Calculated properties

Al2 Y1 in #227, yttrium vacancy defect neighboring nitrogen in an interstitial position by RPBE + defect scattering theory (remark: not checked against measurements) -> specific residual resistivity (dilute limit) 60.6 μΩ cm per at.%
TiSi2 in Fddd, interstitial H next to a vacancy of Ti, with a the shortest axis and c the longest by RPBE + defect scattering theory (remark: not checked against measurements) -> orientationally averaged specific residual resistivity (dilute limit) 30.0 μΩ cm per at.%
Rh2Si in Pnma, interstitial C next to a vacancy of Rh, vacancy on the 4c Rh site whose nearest neighbor is Si at 2.47 Å by r2SCAN + defect scattering theory (remark: not checked against measurements) -> orientationally averaged specific residual resistivity (dilute limit) 60.0 μΩ cm per at.%, a-axis residual resistivity per atomic percent in the dilute limit 65.4 μΩ cm per at.%, b-axis residual resistivity per atomic percent in the dilute limit 65.6 μΩ cm per at.%, residual resistivity increase per at.% of defects along [001], dilute limit 49.0 μΩ cm per at.%
ZrSi2 in Cmcm, rearranged defect that replaces one Zr with B by PBEsol + defect scattering theory (remark: not checked against measurements; less reliable, as a host atom has left its site) -> orientationally averaged specific residual resistivity (dilute limit) 36.4 μΩ cm per at.%
Al1 Os1 in #221, Cl at a vacancy of Os near Os on Al's site by LAK + defect scattering theory (remark: not checked against measurements; spin-orbit coupling would change it) -> specific residual resistivity (dilute limit) 16.3 μΩ cm per at.%
Si3 Ti5 in #193, Cl on Si's site near Si on Ti's site, one Ti(4d) atom replaced by r2SCAN + defect scattering theory (remark: not checked against measurements; only the initial slope, as a whole at.% may add far less; probably only metastable against splitting into two defects) -> orientationally averaged specific residual resistivity (dilute limit) 94.8 μΩ cm per at.%, a-axis residual resistivity per atomic percent in the dilute limit 107 μΩ cm per at.%, residual resistivity increase per at.% of defects along [001], dilute limit 70.1 μΩ cm per at.%
Pt1 Si1 in #62, rearranged defect that began as C on Pt's site by PBEsol + defect scattering theory (remark: not checked against measurements; the crystal distorts easily, so it may depend on the cell; a host atom left its site as it relaxed) -> orientationally averaged specific residual resistivity (dilute limit) 42.5 μΩ cm per at.%, a-axis residual resistivity per atomic percent in the dilute limit 40.9 μΩ cm per at.%, b-axis residual resistivity per atomic percent in the dilute limit 35.5 μΩ cm per at.%, residual resistivity increase per at.% of defects along [001], dilute limit 51.1 μΩ cm per at.%